Computed values

According to PBEsol, a neutral La-on-Sr antisite in SrLaPSe (R3m) (28-atom cell, from the pure elements) (remark: doubtful) has a formation energy of -0.6 eV.